When H2 adsorbed on amorphous SiO2 with 4.1 OH per nm², carrying the product of O-H* + Ru(tmm)(CO)3 → O-Ru(CO)3(tmm·H)* (1.45 nm² cell) is calculated with optB88-vdW//r²SCAN+rVV10 (remark: not checked against measurements; one patch of a glass that a learned potential made; the slab has a lower form), the adsorption energy for molecular (undissociated) adsorption, negative if favourable is -0.13 eV.
When the reaction Si-N + H2O → Si-OH + H-N of one molecule with one Si-N bond in vitreous Si2N2O (bond selected as typical, Si–N distance 1.75 Å, first shell of 4 N for the attacked Si and 3 Si for the leaving N, Si–N–Si angles involving the bond 90°, 151°) is calculated with rev-vdW-DF2 on r²SCAN+rVV10 geometries (remark: barely checked against measurements; a learned potential made the glass; other bonds change too; probably about 0.2 eV too low, to judge by coupled cluster on molecules; includes the molecule's move from another atom, where it may react more easily), the E_act with respect to the molecule's most favorable state next to the bond is 2.49 eV.